{"formula": "the gas-phase protolysis Si(CH3)(N(CH3)2)(OCH3)2 + CH3OH → Si(N(CH3)2)(OCH3)3 + CH4", "xc": "ωB97X-D3(BJ)", "Si-O distance (new bond in the first product) [Å]": 1.63, "Si-O Mayer bond order (new bond in the first product)": 1.21, "Hirshfeld charge on the Si in the first product [e]": 0.53, "H-C distance (new bond in the second product) [Å]": 1.10, "H-C Mayer bond order (new bond in the second product)": 1.00}
{"formula": "the first intermediate in the aqueous cleavage of the Si-O bond of Si(OSiH3)2F-OSiH3 (a cluster model of SiO2) by NH2OH (by its O)", "case": "3 further explicit waters, etchant at 1 mol/L, associative path; at this point: adduct", "xc": "B3LYP-D4/C-PCM", "Si-O distance (bond to the leaving group) [Å]": 1.656}